Computed values

| formula | system | theory | remark | result |
|---|---|---|---|---|
| pseudomorphic Ta on Rh(110) | 2 monolayers | r2SCAN+rVV10 | the slab's magnetism may be an artefact | work function, φ 4.23 eV; minimum interatomic distance between the first monolayer and substrate Rh 2.70 Å; net atomic charge from Bader analysis, per first-layer atom 0.70 e; unsigned Hirshfeld spin moment per atom in the outermost layer 0.36 μB; d-band center of the top layer relative to the Fermi level 1.03 eV |
| HN(CH3)2 adsorbed on the Mo (110) facet | - | RPBE//rev-vdW-DF2 | the same calculation in rev-vdW-DF2 missed its lab check on binding energies | harmonic Gibbs free energy of adsorption at 10 Pa and 200 °C 0.80 eV; harmonic Gibbs free energy of adsorption at 10 Pa and 300 °C 1.05 eV; harmonic Gibbs free energy of adsorption at 10 Pa and 400 °C 1.30 eV |